According to r2SCAN, MnCo2B4 in Immm (AFM ↑↑↓↓) (remark: doubtful) has a mean atomic volume of 7.6 Å³/atom.